formula & space group & system & theory & remark & result \\
\hline
rutile (titanium(IV) oxide) & - & rhenium-on-titanium substitution, overall spin moment 1 μB when the defect charge is +2, 2 μB when it is +1, metastable arrangement when it is +1 & HISS & depends on the cell's size; the host also self-traps holes; such barriers missed their lab check, and real ones can be far lower & Marcus capture barrier (hole capture at charge +1) 0.57 eV \\
diamond cubic elemental silicon & - & nitrogen-platinum pair (N_Si–Pt_Si), spin magnetic moments of 0 and 1 μB in charge states +1 and 0, respectively & DFT-r2SCAN & one charge is never the lowest (negative U); other motions may carry the capture; such barriers missed their lab check, and real ones can be far lower & Marcus capture barrier (electron capture at charge +1) 0.33 eV \\
wurtzite gallium mononitride & No. 186 & zinc-vacancy pair (Zn_Ga–Vac_Ga), spin magnetic moments of 3 and 2 μB in charge states -1 and -2, respectively & DD-r²SCAN & the spin is unsure; the pair isn't bound at some charges; the carrier moves to other atoms on the way, and a lower barrier may exist; such barriers missed their lab check, and real ones can be far lower & Marcus capture barrier (hole capture at charge -2) 0.84 eV \\
3C-carborundum & No. 216 & beryllium-on-silicon substitution, spin magnetic moments of 2 and 1 μB in charge states 0 and -1, respectively & DFT-r2SCAN & the spin is unsure; the carrier changes its orbital on the way; from an extrapolated curve; such barriers missed their lab check, and real ones can be far lower & Marcus capture barrier (electron capture at charge 0) 1.45 eV; classical capture barrier from the configuration-coordinate curves (hole capture at charge -1) 0.00 eV; Marcus capture barrier (hole capture at charge -1) 0.00 eV \\
cubic magnesium monoxide & No. 225 & technetium-on-magnesium substitution, spin magnetic moments of 2 and 1 μB in charge states +1 and 0, respectively & HISS & the carrier changes its orbital on the way; such barriers missed their lab check, and real ones can be far lower & Marcus capture barrier (electron capture at charge +1) 0.66 eV; Marcus capture barrier (hole capture at charge 0) 2.31 eV \\
zinc-blende GaAs & F-43m & Sb on Ga's site, net spin 0 μB at charge +2 and 1 μB at charge +1 & DFT-HSE06 & such barriers missed their lab check, and real ones can be far lower & Marcus capture barrier (electron capture at charge +2) 0.21 eV; classical capture barrier from the configuration-coordinate curves (hole capture at charge +1) 0.57 eV; Marcus capture barrier (hole capture at charge +1) 0.52 eV \\
zinc-blende ZnSe & F-43m & Cr on Zn's site, net spin 3 μB at charge +1 and 4 μB at charge 0 & DFT-r2SCAN & such barriers missed their lab check, and real ones can be far lower & Marcus capture barrier (electron capture at charge +1) 1.10 eV; Marcus capture barrier (hole capture at charge 0) 0.04 eV \\
β-Ga2O3 & C2/m & vacancy of Ga next to interstitial H, on the Ga site with 4 O neighbours at a mean 1.84 Å, net spin 1 μB at charge -1 and 0 μB at charge -2, in a metastable form at charge -1 & HISS & the host also self-traps holes; such barriers missed their lab check, and real ones can be far lower & Marcus capture barrier (hole capture at charge -2) 0.08 eV \\
alpha-aluminum(III) oxide & No. 167 & gallium-vacancy pair (Ga_Al–Vac_O), overall spin moment 0 μB when the defect charge is +2, 1 μB when it is +1, metastable arrangement when it is +1 & HISS & one charge is never the lowest (negative U); such barriers missed their lab check, and real ones can be far lower & Marcus capture barrier (electron capture at charge +2) 2.07 eV; classical capture barrier from the configuration-coordinate curves (hole capture at charge +1) 1.13 eV; Marcus capture barrier (hole capture at charge +1) 1.04 eV \\
c-diindium trioxide & - & gallium-vacancy pair (Ga_In–Vac_In), 6-fold O-coordinated In site (mean distance 2.18 Å) and 6-fold O-coordinated In site (mean distance 2.19 Å), total magnetic moment 1 μB for q = -2 and 0 μB for q = -3, metastable configuration for q = -2 & HISS & one charge is never the lowest (negative U); the host also self-traps holes; such barriers missed their lab check, and real ones can be far lower & Marcus capture barrier (hole capture at charge -3) 0.17 eV \\
3C-gallium monophosphide & - & palladium-on-gallium substitution, spin magnetic moments of 3 and 2 μB in charge states 0 and -1, respectively & DD-r²SCAN & the spin is unsure; such barriers missed their lab check, and real ones can be far lower & Marcus capture barrier (electron capture at charge 0) 2.33 eV; Marcus capture barrier (hole capture at charge -1) 0.57 eV \\
2H-aluminium nitride & - & zinc-vacancy pair (Zn_Al–Vac_Al), spin magnetic moments of 2 and 3 μB in charge states 0 and -1, respectively & HISS & the spin is unsure; may be a broken-symmetry spin state; other motions may carry the capture; the carrier changes its orbital on the way; such barriers missed their lab check, and real ones can be far lower & Marcus capture barrier (hole capture at charge -1) 0.67 eV \\
rutile tin(IV) oxide & No. 136 & aluminum-on-tin substitution, spin magnetic moments of 1 and 0 μB in charge states 0 and -1, respectively & DFT-HSE06 & the carrier changes its orbital on the way; from an extrapolated curve; such barriers missed their lab check, and real ones can be far lower & Marcus capture barrier (electron capture at charge 0) 0.19 eV; classical capture barrier from the configuration-coordinate curves (hole capture at charge -1) 0.02 eV; Marcus capture barrier (hole capture at charge -1) 0.03 eV \\